First-principles data

Formula & Symmetry & Method & Remark & net spin moment [μB per atom] \\
\hline
hexagonal TaCo$_4$Ge$_4$ (tantalum cobalt germanide) & P6$_3$mc & DFT-r2SCAN & the magnetic order is undecided & 0.21 \\